DFT results

[rSCAN] Co₃CuN (space group Pm3̄m): net moment = 1.0 μB/atom
[AM05] ZrNi₂In₅ (space group I4/mmm), +1.5% isotropic strain within the (001) plane: volume = 19 Å³/atom